First-principles data

Ir1 Pd4 Y5 in P4/mmm, No. 123; r2SCAN; states at the Fermi level per eV per atom of its element (Y 4d) 0.55; states at the Fermi level per eV per atom of its element (Ir 5d) 0.74; states at the Fermi level per eV per atom of its element (Pd 4d) 0.16